Calculated properties

Ruddlesden-Popper Ba2TiO4, stress-free, space group Cmcm, the ideal Ruddlesden-Popper cell's axes a ≤ b | PBEsol (remark: the same calculation in PBEsol on the r2SCAN+rVV10 structure missed its lab check; functionals give different space groups) | a-axis high-frequency permittivity ε_∞ 5.27 | electronic dielectric constant ε_∞ along b 5.27 | high-frequency dielectric constant along c 5.03